| Compound | System | Theory | Remark | Ground-state partial charge on O from Bader analysis [e] | Final-state Bader charge of O, including the core-hole charge [e] |
|---|---|---|---|---|---|
| bare monoclinic HfO2(-111) | surface O atom (bonded to H and 2 Hf; donating an H bond to I; 0.1 Å above the adsorbate-free surface's top heavy atom) beside reacted HI (split into I (on Hf) and H (on O)), coverage 0.76 per nm² | r2SCAN on r2SCAN+rVV10 geometries | other products may be lower | -1.32 | -0.83 |